Calculated properties

3C-SiC (F-43m) containing 1.5×10²¹ cm⁻³ of substitutional Se_Si (3.12% of the Si sublattice) (periodic impurity array (q = 0), undoped r2SCAN latt. params., site sym. -43m, w/o SOC) was studied in TASK on r2SCAN geometries (remark: not checked against measurements; another form is close in energy, and other methods may prefer it), where its height of the Fermi level above the conduction band bottom for rigid-band doping of the pure crystal to the same free-electron density equals 1.031 eV and its rigid-band DOS at EF of the host at the same n-type carrier concentration equals 5.2e+21 per eV per cm³. Within HSE06 on r2SCAN geometries, AlP (space group F-43m) doped with Sn to 1.5×10²¹ cm⁻³ (6.25% substitution of Al) (neutral dopants on a regular lattice, r2SCAN cell of the dopant-free crystal, SOC off) (remark: not checked against measurements; the Fermi level is uncertain) is found to have an εF − εc of 0.496 eV. Within HSE06 on r2SCAN geometries, the P-4m2 phase of GaAlAs2 in which silicon substitutes for 12.5% of the aluminum atoms (1.4×10²¹ dopants per cm³) (atomically ordered alloy, neutral dopants on a regular lattice, r2SCAN cell of the dopant-free crystal, SOC off) (remark: not checked against measurements) is found to have a height of the Fermi level above the conduction band bottom for rigid-band doping of the pure crystal to the same free-electron density of 0.515 eV and a rigid-band DOS at EF of the host at the same n-type carrier concentration of 7e+21 per eV per cm³. BP (space group F-43m) doped with Ge to 1.3×10²¹ cm⁻³ (3.12% substitution of B) (neutral dopants on a regular lattice, r2SCAN cell of the dopant-free crystal, SOC off) was studied in HSE06 on r2SCAN geometries (remark: not checked against measurements), where its height of the Fermi level above the conduction band bottom for rigid-band doping of the pure crystal to the same free-electron density equals 0.310 eV and its rigid-band DOS at EF of the host at the same n-type carrier concentration equals 6.9e+21 per eV per cm³. Within TASK on r2SCAN geometries, InN (space group P6_3mc) doped with 8.9×10²⁰ cm⁻³ of Si replacing 2.78% of the In atoms (neutral dopants on a regular lattice, r2SCAN cell of the dopant-free crystal, SOC off) (remark: not checked against measurements) is found to have an εF − εc of 1.510 eV. Within HSE06 on r2SCAN geometries, ZnTe (space group F-43m) doped with Br to 1.1×10²¹ cm⁻³ (6.25% substitution of Te) (ordered doping with neutral centers, lattice parameters constrained to undoped r2SCAN+rVV10 values, excluding spin-orbit coupling) (remark: not checked against measurements; the band is ill-defined at some k-points; the Fermi level is uncertain; the sampled k-points may miss some valleys) is found to have an εF − εc of 0.766 eV. Within TASK on r2SCAN geometries, Ti_Zn-doped Zn2SnO4 (P4122) at 6.25% site fraction, 1.5×10²¹ Ti/cm³ (neutral dopant in a periodic supercell, site coordinated by 6 O, undoped r2SCAN lattice parameters, site symmetry 2, without SOC) (remark: not checked against measurements) is found to have a height of the Fermi level above the conduction band bottom for rigid-band doping of the pure crystal to the same free-electron density of 1.286 eV and a rigid-band DOS at EF of the host at the same n-type carrier concentration of 2.3e+21 per eV per cm³. In_Zn-doped Zn2SnO4 (P4122) at 12.5% site fraction, 3.1×10²¹ In/cm³ (neutral dopant in a periodic supercell, site coordinated by 4 O, undoped r2SCAN lattice parameters, site symmetry 2, without SOC) was studied in HSE06 on r2SCAN geometries (remark: not checked against measurements; another form is close in energy, and other methods may prefer it), where its height of the Fermi level above the conduction band bottom for rigid-band doping of the pure crystal to the same free-electron density equals 1.938 eV and its rigid-band DOS at EF of the host at the same n-type carrier concentration equals 3.4e+21 per eV per cm³.